DFT results

Calculations on Be3PbS3Se in P3m1, No. 156 with hybrid DFT (HSE06) yield a theoretical E_gap of 0.69 eV.

Calculations on omega-Ti (uniaxially strained by -1.5% along [0001]) with TASK yield a D(E) averaged from about 0.2 eV below to about 0.2 eV above EF of 0.690 states/eV per atom and a mean Fermi velocity ⟨vF⟩ of 2.253 10⁵ m/s.